Computed values

PET-OMAD-S (machine-learned potential) gives LuNi<sub>2</sub> Laves phase [Fd-3m] (uniaxial [001] strain of -0.8%) a strain energy of 0.343 meV per atom and a tension-positive uniaxial stress of -0.968 GPa.